* ReO3-type WO3, -3% uniaxial strain parallel to [110]: MACE-MPA-0 (machine-learned potential) lowest optical phonon at the zone centre (negative if imaginary) -112.5 cm⁻¹
* hexagonal ordered AlSe0.5S0.5 in P-6m2, +2.25% (0001) biaxial strain: PBE+D3(BJ) lowest optical phonon at the zone centre (negative if imaginary) 27.61 cm⁻¹, mean electronic relative permittivity 6.290
* tetragonal TaAs in I4_1md: PET-MAD-S 1.6 (machine-learned potential) lowest optical phonon at the zone centre (negative if imaginary) 116.8 cm⁻¹
* hexagonal NbAlC2 in P6_3mc: PET-OMAD-S (machine-learned potential) lowest optical phonon at the zone centre (negative if imaginary) 93.53 cm⁻¹